At the SCAN+rVV10 level, ordered Sn0.5Ge0.5Se (C2/m, No. 12) shows a ΔE vs. C2/m order of -3.516 meV atom⁻¹.
At the LDA level, ordered Cs0.4Na0.2Li0.4Br (P-1, No. 2) (remark: doubtful: it includes the strain energy of another functional's geometry) shows a ΔE vs. C2/m order of 37.97 meV atom⁻¹.
According to RPA@PBEsol, Co2Cu2Ni (P1, No. 1) (remark: doubtful: it includes the strain energy of another functional's geometry) has a ΔE vs. C2/m order of -3.473 meV atom⁻¹.
At the optB88-vdW level, PtNb2S6 (P-1) (Cm order) (remark: doubtful: it includes the strain energy of another functional's geometry) shows a ΔE vs. C2/m order of 0.030 meV atom⁻¹.
At the SCAN+rVV10 level, Li2TaO3 (C2/c, No. 15) (remark: doubtful: it includes the strain energy of another functional's geometry) shows a ΔE vs. C2/m order of 37.83 meV atom⁻¹.
According to SG4, MgY2Zn2Cd2 (P-1) (P-1 order with 43% unlike pairs) (remark: doubtful: it includes the strain energy of another functional's geometry) has a ΔE vs. C2/m order of 17.59 meV atom⁻¹.
According to MACE-MPA-0 (machine-learned potential), YPtSiGe (Cmcm) has a ΔE vs. C2/m order of -43.55 meV atom⁻¹.
According to MACE-MPA-0 (machine-learned potential), VMoB3 (Cmcm) has a ΔE vs. C2/m order of 49.09 meV atom⁻¹.